groatite (NaCaMn2(HPO4)2(PO4)), (110) facet, O-terminated, with O and MnH2O beneath, from the bulk band edges by r2SCAN+U -> electron affinity χ 2.1 eV
tetragonal Cu2GaBSe4(101) surface (space group I-4), Se-terminated, with Ga beneath, from the bulk band edges by HSE06 -> electron affinity χ 3.5 eV
monoclinic C6H8Cl2CuN2(100) surface (space group C2/m), H2Cl-terminated, with 2 H beneath, from the bulk band edges by r2SCAN+rVV10 -> electron affinity χ 4.8 eV
BiAlO3 (space group R3m), (11-20) surface, ending in O over BiAlO, from the bulk band edges by r2SCAN -> electron affinity χ 3.1 eV